First-principles data

| Crystal | Method | Remark | Ideal work of separation (W_sep) [J/m2] |
|---|---|---|---|
| Pnnm CuSe2(001) on a Pmn21 Cu3PSe4(110) substrate | r²SCAN+rVV10 | this method failed a lab check: work of separation | 0.549 |